DFT results

transition-state theory on r2SCAN+rVV10 gives (cyclopentadienyl)tris(dimethylamido)hafnium adsorbed on a full inhibitor layer of acetic acid (bound by AcOH + NH2* → C2H3O2* + NH3; 4.3 per nm²) on amorphous Si3N4 with 4.3 NH2 and 4.3 NH per nm² (1.16 nm² cell, gas at 10 Pa) (remark: not checked against measurements; one patch of a glass that a learned potential made; the slab has a lower form; with estimated vibrations) a log10 of the equilibrium fractional coverage by the intact molecule, ignoring reactions (250 °C) of -7.7.
transition-state theory on rev-vdW-DF2//r2SCAN+rVV10 gives HfCl4 adsorbed on a full inhibitor layer of 3-hexyne (bound by hexyne → C6H9* + ½ H2; 3.2 per nm²), less one molecule per cell, on Ru(0001) (clean surface) (in-plane cell area 1.57 nm², pressure of the gas 10 Pa) (remark: not checked against measurements; it binds more strongly between the inhibitors; rates may be too high at low temperature; with estimated vibrations) a log10 of the equilibrium fractional coverage by the intact molecule, ignoring reactions (250 °C) of -10.0.
transition-state theory on rev-vdW-DF2//r2SCAN+rVV10 predicts that (cyclopentadienyl)tris(dimethylamido)hafnium adsorbed on a full inhibitor layer of diethyl sulfide (bound by Et2S → C2H5S* + C2H5*; 2.7 per nm²), less one molecule per cell, on W(110) (clean surface) (in-plane cell area 1.48 nm², pressure of the gas 10 Pa) (remark: not checked against measurements; the inhibitors move aside, over an unknown barrier; with estimated vibrations) has a log10 of the equilibrium fractional coverage by the intact molecule, ignoring reactions (250 °C) of -10.2.
transition-state theory on rev-vdW-DF2//r2SCAN+rVV10 predicts that WF6 adsorbed on a full inhibitor layer of bis(dimethylamino)dimethylsilane (bound by SiMe2(NMe2)2 + H* → SiC4H12N* + C2H7N; 2.1 per nm²) on amorphous SiO2 with 4.1 OH per nm² (1.45 nm² cell, gas at 10 Pa) (remark: not checked against measurements; one patch of a glass that a learned potential made; the slab has a lower form; with estimated vibrations) has a log10 of the equilibrium fractional coverage by the intact molecule, ignoring reactions (400 °C) of -9.8.
transition-state theory on rev-vdW-DF2//r2SCAN+rVV10 gives MoCl5 adsorbed on a full inhibitor layer of phenol (bound by phenol → C6H5O* + ½ H2; 2.6 per nm²) on Mo(110) (clean surface) (in-plane cell area 1.54 nm², pressure of the gas 10 Pa) (remark: not checked against measurements; each molecule is taken to wait as the bound ion; the adsorbed precursor is ionized, so this holds only at about one per cell; with estimated vibrations) a log10 of the equilibrium fractional coverage by the intact molecule, ignoring reactions (400 °C) of -4.6.
transition-state theory on r2SCAN+rVV10 predicts that dicarbonyl(methylcyclopentadienyl)(nitrosyl)molybdenum adsorbed on a full inhibitor layer of acetic acid (bound by AcOH + OH* → C2H3O2* + H2O; 5.4 per nm²), less one molecule per cell, on a-Al2O3 (7.2 OH/nm²) (in-plane cell area 1.11 nm², pressure of the gas 10 Pa) (remark: not checked against measurements; one patch of a glass that a learned potential made; the reference layer relaxed to a lower form; the slab has a lower form; with estimated vibrations) has a log10 of the equilibrium fractional coverage by the intact molecule, ignoring reactions (250 °C) of -6.2.
transition-state theory on optB88-vdW//r2SCAN+rVV10 predicts that tricarbonyl(trimethylenemethane)ruthenium adsorbed on a full inhibitor layer of 1,3-dimethylimidazol-2-ylidene (bound by IMe → C5H7N2* + ½ H2; 3.4 per nm²) on Cu(111) (clean surface) (in-plane cell area 1.48 nm², pressure of the gas 10 Pa) (remark: not checked against measurements; with estimated vibrations) has a log10 of the equilibrium fractional coverage by the intact molecule, ignoring reactions (250 °C) of -8.6.
transition-state theory on rev-vdW-DF2//r2SCAN+rVV10 gives (benzene)(1,3-cyclohexadiene)ruthenium adsorbed on a-HfO2 (6.7 OH/nm²) (in-plane cell area 1.19 nm², pressure of the gas 10 Pa) (remark: not checked against measurements; one patch of a glass that a learned potential made) a log10 of the equilibrium fractional coverage by the intact molecule, ignoring reactions (250 °C) of -4.9.
transition-state theory on rev-vdW-DF2//r2SCAN+rVV10 gives MoOCl4 adsorbed on a full inhibitor layer of butylphosphonic acid (bound by BuPO3H2 → PC4H10O3* + ½ H2; 5.6 per nm²) on bare TiN(100) (1.78 nm² cell, gas at 10 Pa) (remark: not checked against measurements; each molecule is taken to wait as the bound ion; the adsorbed precursor is ionized, so this holds only at about one per cell; with estimated vibrations) a log10 of the equilibrium fractional coverage by the intact molecule, ignoring reactions (400 °C) of -4.7.
transition-state theory on optB88-vdW//r2SCAN+rVV10 gives MoO2Cl2 adsorbed on a full inhibitor layer of bis(dimethylamino)dimethylsilane (bound by SiMe2(NMe2)2 + H* → SiC4H12N* + C2H7N; 2.0 per nm²) on a-TiO2 (4.1 OH/nm²) (in-plane cell area 1.46 nm², pressure of the gas 10 Pa) (remark: not checked against measurements; one patch of a glass that a learned potential made; with estimated vibrations) a log10 of the equilibrium fractional coverage by the intact molecule, ignoring reactions (400 °C) of -4.2.
transition-state theory on ωB97M-V//r2SCAN+rVV10 predicts that MoO2Cl2 adsorbed on a full inhibitor layer of (dimethylamino)trimethylsilane (bound by SiMe3(NMe2) + H* → SiC3H9* + C2H7N; 3.0 per nm²), less one molecule per cell, on hydroxylated ZrO2(-111) in the monoclinic phase, with 4.5 bridging OH/nm² (in-plane cell area 1.33 nm², pressure of the gas 10 Pa) (remark: not checked against measurements; with estimated vibrations) has a log10 of the equilibrium fractional coverage by the intact molecule, ignoring reactions (400 °C) of -0.6.
transition-state theory on optB88-vdW//r2SCAN+rVV10 gives RuO4 adsorbed on amorphous WO3 with 4.1 OH/nm² (model of the native oxide on W) (in-plane cell area 1.46 nm², pressure of the gas 10 Pa) (remark: not checked against measurements; one patch of a glass that a learned potential made) a log10 of the equilibrium fractional coverage by the intact molecule, ignoring reactions (250 °C) of -5.9.